Calculated properties

- AuCu5Sn3Bi3 [No. 156], point defect Ag_Cu (site 1 of 5), 1 in 15: DFT-HSE06 mean density of states in a window of roughly ±0.4 eV centred on E_F 0.349 states/eV per atom
- L21 ScNi2Ga, neutral point defect V_Ni, 32-atom cell: DFT (LDA) mean density of states in a window of roughly ±0.4 eV centred on E_F 0.654 states/eV per atom
- TaNb2WSe8 [No. 44], neutral point defect W_Nb, 24-atom cell: GFN1-xTB (tight binding) (remark: doubtful: the cell's symmetry or starting geometry may have kept it from a lower structure) mean density of states in a window of roughly ±0.4 eV centred on E_F 0.602 states/eV per atom
- TaNb3V2C3 [No. 156], neutral point defect Vac_V (site 1 of 2), 36-atom cell: DFT-HSE06 mean density of states in a window of roughly ±0.4 eV centred on E_F 0.331 states/eV per atom
- Zr3Pd12In [No. 123], neutral point defect V_Zr (site 1 of 2), 32-atom cell: SG4 mean density of states in a window of roughly ±0.4 eV centred on E_F 0.615 states/eV per atom
- Ti3As [No. 82]: HISS mean density of states in a window of roughly ±0.4 eV centred on E_F 0.448 states/eV per atom
- Mg9AgIn2 [No. 123], neutral point defect V_Ag, 48-atom cell: r2SCAN+rVV10 mean density of states in a window of roughly ±0.4 eV centred on E_F 0.386 states/eV per atom
- La2Te5 [No. 11], point defect P_Te (site 5 of 5), 1 in 20: rVV10 (remark: doubtful: it relaxed to a cell whose proportions differ from the given one's by over 8%) mean density of states in a window of roughly ±0.4 eV centred on E_F 0.254 states/eV per atom
- LiPd2 [No. 227], point defect Ag_Li, 1 in 8: MS-PBEl mean density of states in a window of roughly ±0.4 eV centred on E_F 0.425 states/eV per atom
- Y2ScGaN [No. 123], neutral point defect Ga_N, 30-atom cell: DFT-r2SCAN mean density of states in a window of roughly ±0.4 eV centred on E_F 0.498 states/eV per atom
- Pd3In [No. 221]: TM mean density of states in a window of roughly ±0.4 eV centred on E_F 0.758 states/eV per atom
- Hf2ScNb5C8 [No. 1], close pair: r2SCAN+SOC mean density of states in a window of roughly ±0.4 eV centred on E_F 0.281 states/eV per atom
- Zr2O [No. 136]: DFT-PBEsol mean density of states in a window of roughly ±0.4 eV centred on E_F 0.556 states/eV per atom, second-order elastic constant C11 -335.4 GPa, second-order elastic constant C12 754.3 GPa, second-order elastic constant C13 108.1 GPa, second-order elastic constant C33 298.6 GPa, second-order elastic constant C44 123.2 GPa
- Hf5In [No. 123]: AM05 mean density of states in a window of roughly ±0.4 eV centred on E_F 1.095 states/eV per atom
- Sr2Au4Ge3As [No. 115], neutral point defect V_Au (site 1 of 3), 30-atom cell: r2SCAN+SOC mean density of states in a window of roughly ±0.4 eV centred on E_F 0.375 states/eV per atom
- Sr2RhPtN [No. 123]: GAM mean density of states in a window of roughly ±0.4 eV centred on E_F 0.415 states/eV per atom
- SrMoF6 [No. 225], neutral point defect V_Mo, 32-atom cell: DFT-r2SCAN (remark: doubtful: the average over energy may be far from the value at the Fermi level itself, and can even change the other way) mean density of states in a window of roughly ±0.4 eV centred on E_F 0.396 states/eV per atom
- Pt2NiCuAl2 [No. 160]: DFT-HSE06 mean density of states in a window of roughly ±0.4 eV centred on E_F 0.307 states/eV per atom
- MgGa3 [I4/mmm]: DFT-r2SCAN mean density of states in a window of roughly ±0.4 eV centred on E_F 0.325 states/eV per atom
- chromium gallium carbide MAX phase [No. 194], point defect Ge_C, 1 in 8: DFT-PBEsol mean density of states in a window of roughly ±0.4 eV centred on E_F 0.837 states/eV per atom, spin polarisation of the electronic states near the Fermi level 3.70 %, total magnetization of the cell 1.746 μ_B, largest atomic spin magnetic moment 0.760 μ_B
- Sr2MgZn4Si3 [P-4m2]: BEEF-vdW mean density of states in a window of roughly ±0.4 eV centred on E_F 0.256 states/eV per atom
- D019 Co3Pt, neutral point defect B_i, 24-atom cell: DFT-HSE06 (remark: doubtful: the cells may be in different spin or electronic states, so their differences needn't come from the stated change) mean density of states in a window of roughly ±0.4 eV centred on E_F 0.299 states/eV per atom, spin polarisation of the electronic states near the Fermi level -37.20 %, total magnetization of the cell 36.8 μ_B, largest atomic spin magnetic moment 2.187 μ_B
- Pt3In8Ga [Pm-3m]: r2SCAN+rVV10 mean density of states in a window of roughly ±0.4 eV centred on E_F 0.313 states/eV per atom
- TiMoMn4 [F-43m], Cd substituting for Mn, 1 in 16: MS-PBEl mean density of states in a window of roughly ±0.4 eV centred on E_F 1.250 states/eV per atom